{"compound": "clean Al(111) surface after addition of 7.3 Cl/nm²", "system": "recoil ejection of AlCl from the surface, kick along the outward normal to the group fragment of 1 Al and 1 Cl as a whole with ligands that it shared with its neighbours, which has 8 Al-Al and 1 Cl-Al bonds to the surface and whose Al lies 5.72 Å below the highest atom, 0.83 nm² cell at 0 K, one trajectory after a recoil of 3.503 eV", "method": "r²SCAN molecular dynamics", "largest displacement in the slab (as the fragment of 1 Al and 1 Cl comes clear) [Å]": 0.76}